Calculated properties

aqueous-phase [Bi(C₆H₄O₂)₂]−, distorted seesaw, singlet, ligand bound by 4 phenolic O; ligand, in any protonation state: catecholate by B3LYP-D4/C-PCM with no outer waters => zero-point energy correction 451.8 kJ/mol, number of atoms directly bonded to the bismuth atom 4